At the HSE06 level, InGa2BP4 [P1] shows an enthalpy of formation of -0.20 eV per atom.

At the r2SCAN+D4 level, Rb3Cs3Cd6AsP5 [P31m] (remark: doubtful: it includes the strain energy of another functional's geometry) shows an enthalpy of formation of -0.43 eV per atom.